DFT results

Formula	Symmetry	System	Functional	Result
Hf4CN	Cmmm	(1,1) superlattice	PW91	density of electronic states g(E) within roughly 0.4 eV on either side of the Fermi level 0.482 states/eV per atom
TlKTeCl6	R-3m	(2,2) superlattice	PET-OMat-S (machine-learned potential)	atomic volume 31.1 Å³ per atom
EuCd2SbAs	P-3m1	2 + 2 superlattice	DFT (PBE)	net magnetic moment μ 1.39 μB/atom
Al2In2PAs3	R3m	-	DFT (PBE)	atomic volume 25.6 Å³ per atom